formula, case, method, remark, result
(Si_Ga + H) near the a-SiO2/a-InGaZnO4 interface (model 2), 4.2 Å into the amorphous InGaZnO4 from interface 1, r2SCAN, one site in one model; not checked against measurements, "ΔE of the passivation reaction with H2 molecules as reference, E_F = midgap of a-InGaZnO4 (ΔE < 0 exothermic) -1.01 eV"
substitutional Sn on an Ga site with added H near the amorphous Al2O3/amorphous InGa3Zn2O8 interface, 0.7 Å into the amorphous InGa3Zn2O8 from interface 1, HSE06, one site in one model; an unsure charge correction; not checked against measurements, "ΔE of the passivation reaction with H2 molecules as reference, E_F = midgap of a-InGa3Zn2O8 (ΔE < 0 exothermic) -2.11 eV"
an O vacancy with added 2 H near the interface of amorphous Al2O3 on amorphous InGaZnO4, 6.4 Å into the amorphous InGaZnO4 from interface 1, r2SCAN, one site in one model; the defect moves or rebonds away from this site; a lower structure may be missing; the passivant doesn't stay bonded at the defect; its depth differs with its charge; not checked against measurements, "ΔE of the passivation reaction with H2 molecules as reference, E_F = midgap of a-InGaZnO4 (ΔE < 0 exothermic) -2.04 eV"